Simulation summary

BiIn3Se6 [P21/m], (010) surface, 8.3 Å film by DFT-r2SCAN => theoretical electronic band gap 1.91 eV
Ti4AuSiN2 [P-6m2], neutral Si antisite on the Au site, 32-atom cell, from the pure elements by SOGGA (remark: doubtful: it includes the strain energy of another functional's geometry) => formation enthalpy -0.24 eV